{"formula": "hexagonal TaSi2", "sg": "P6222", "case": "antisite tantalum on the silicon sublattice", "xc": "RPBE + defect scattering theory", "remark": "not checked against measurements", "average residual resistivity per at.% over crystal directions, dilute limit [μΩ cm per at.%]": 54.5}
{"formula": "amorphous mixed oxide of indium, gallium and zinc in the atomic proportions 2:1:3", "case": "O atom (bonded to 3 In and 1 Zn; 2.73 Å from the defect) at an O vacancy holding one H (charge -1; as H on metal; the missing O was bonded to 2 In and 1 Zn; nearest metals Zn at 1.8 Å, In at 2.1 Å, In at 2.3 Å, In at 3.3 Å and In at 3.4 Å)", "xc": "HSE06 on r2SCAN geometries", "remark": "such values missed their lab check; a learned potential made the glass; metals trap two of the electrons, and in HSE06 such forms are almost never as stable as charge +1; includes a lasting rearrangement of the glass", "C_Q(¹⁷O) [MHz]": 1.96}